Computed values

Crystal  Space group  Method  Calculated band gap [eV]
Li₃Ce₃MnSe₈ (lithium cerium manganese selenide)  R3̄m, rhombohedral  DFT-HSE06  0.00
Ca₂PdPt₃As₄ (calcium palladium platinum arsenide)  P4̄m2, tetragonal  DFT-HSE06  0.00
C₁₈H₁₀O₄  P1̄, triclinic  DFT-HSE06  1.97
BNPdSr  P4/nmm, tetragonal  DFT-r2SCAN  0.00